{"compound": "phosphosilicate glass (PSG) with P:Si = 1:8 (Si32P4O74 model)", "system": "reaction P=O + HF → P(F)-OH of one molecule with one P=O bond, at one 1.46 Å bond picked as typical, with the attacked P bonded to 4 O, and the double bond's O to 1 P, at the transition state", "method": "r²SCAN+rVV10", "remark": "the glass is a bond-switching model", "QTAIM charge of the attacked P center [e]": 3.79, "q_Bader(double-bond O) [e]": -1.44, "Bader charge of the fluorine from the molecule [e]": -0.80, "atoms-in-molecules (AIM) net charge of the transferred hydrogen [e]": 0.69}
{"compound": "BPSG dielectric containing three boron and two phosphorus atoms per 14 silicon atoms (represented by Si28B6P4O75)", "system": "reaction P=O + NH3 → P(NH2)-OH of one molecule with one P=O bond, at one 1.45 Å bond picked as typical, with the attacked P bonded to O at 1.45, O at 1.56, O at 1.56 and O at 1.58 Å, and the double bond's O to 1 P, at the transition state", "method": "r²SCAN+rVV10", "remark": "the glass is a bond-switching model", "QTAIM charge of the attacked P center [e]": 3.72, "q_Bader(double-bond O) [e]": -1.42, "Bader charge of the nitrogen from the molecule [e]": -1.43, "atoms-in-molecules (AIM) net charge of the transferred hydrogen [e]": 0.59}